We ran SevenNet-l3i5 (machine-learned potential) on Mg2Cd4TeSSe4 [C2/m] (-1.5% biaxial strain in the (001) plane) (remark: without LO-TO splitting) and found that its maximum zone-center phonon frequency (no LO-TO splitting) is 238 cm^-1.